Computed values

When p-type carriers in La₂Ta₂O₇F₂ (C2/m) is calculated with r2SCAN + SOC, the peak thermoelectric power factor per relaxation time at 300 K is 13 ×10¹⁰ W/(m K² s), the peak thermoelectric power factor per relaxation time at 600 K is 17 ×10¹⁰ W/(m K² s) and the peak thermoelectric power factor per relaxation time at 900 K is 22 ×10¹⁰ W/(m K² s).
When Na2HPO3·5H2O (Pmn21) is calculated with r2SCAN and r2SCAN+rVV10 (remark: signs depend on the cell's orientation), the electro-optical coefficient r23 is 0.47 pm/V, the electro-optical coefficient r13 is -0.40 pm/V, the electro-optical coefficient r51 is -0.36 pm/V, the electro-optical coefficient r42 is 0.29 pm/V and the electro-optical coefficient r33 is 0.03 pm/V.
We ran DFT (r2SCAN) on Ba₄HfO₆ (R3̄c) and found that its root-mean-square displacement of barium along the c axis at 298 K is 0.093 Å, its root mean square atomic displacement (Ba, ⊥ c, 298 K) is 0.097 Å, its root-mean-square displacement of hafnium along the c axis at 298 K is 0.065 Å, its root mean square atomic displacement (Hf, ⊥ c, 298 K) is 0.072 Å, its root-mean-square displacement of oxygen along the c axis at 298 K is 0.095 Å and its root mean square atomic displacement (O, ⊥ c, 298 K) is 0.101 Å.
When Li6Sr3Nb2O11 (Pmma) (at 300 K) is calculated with DFT (r2SCAN), the κL ∥ a (within one 100 nm grain) is 2.2 W m-1 K-1, the κL along b in a single 100 nm grain is 1.9 W m-1 K-1 and the phonon thermal conductivity in the c direction inside one 100 nm grain is 1.8 W m-1 K-1.
We ran DFT (r2SCAN) on pyrite FeS₂ (at 300 kelvin) and found that its median free path ℓ of the phonons that carry heat is 52 nm, its median group speed of heat-conducting phonon modes is 4.3 km s⁻¹ and its median lifetime of the phonons responsible for heat conduction is 13 ps.
We ran HSE06 + SOC on Ag₂InGaTe₄ (I4̄) and found that its intrinsic S at 600 K is -512 μV/K and its intrinsic S at 900 K is -329 μV/K.
When orthorhombic SrSnO₃ (Pnma) (at 600 kelvin) is calculated with DFT (r2SCAN), the percentage ratio of third-order to harmonic forces under classical thermal sampling is 22, the 100 × τ_4ph⁻¹/τ_total⁻¹ for heat-carrying modes is 17 and the percentage contribution of tunneling to thermal conductivity is 23.
We ran DFT (r2SCAN) on LaMg₂ZnP₃ (P6₃/mmc) (at 300 kelvin) and found that its percentage ratio of third-order to harmonic forces under classical thermal sampling is 19, its 100 × τ_4ph⁻¹/τ_total⁻¹ for heat-carrying modes is 6 and its percentage contribution of tunneling to thermal conductivity is 1.
When La2CuSnO6 (P21/m) is calculated with DFT (r2SCAN), the highest lattice vibrational frequency is 700 cm⁻¹, the centroid of the phonon DOS is 298 cm⁻¹, the Debye temperature ΘD based on the mean phonon frequency ⟨ω⟩ is 571 K, the widest phononic band gap is 0 cm⁻¹, the E_ZPE is 55.4 meV per atom and the cV(298 K) is 0.369 J g⁻¹ K⁻¹.
When rutile IrO₂ is calculated with DFT (r2SCAN), the (s11 + s12) at T = 0 K is 2.11 1/TPa, the s13(0 K) is -0.66 1/TPa and the s33(0 K) is 1.94 1/TPa.
When ZrTiS₆ (Pm) is calculated with r2SCAN+rVV10, the root-mean-square displacement of Zr along one axis at 0 K is 0.036 Å, the root-mean-square displacement of Ti along one axis at 0 K is 0.043 Å and the root-mean-square displacement of S along one axis at 0 K is 0.053 Å.
When conduction electrons in Sc₂(SeO₃)₂(SeO₄) (P2₁/c) is calculated with r2SCAN + SOC (remark: The electrons are so heavy that they may hop rather than move in bands, which the calculation assumes), the 300 K Seebeck coefficient when doped to 1e+18 carriers per cubic centimeter is -688 μV/K, the 300 K Seebeck coefficient when doped to 1e+19 carriers per cubic centimeter is -490 μV/K, the 300 K Seebeck coefficient when doped to 1e+20 carriers per cubic centimeter is -294 μV/K and the 300 K Seebeck coefficient when doped to 1e+21 carriers per cubic centimeter is -112 μV/K.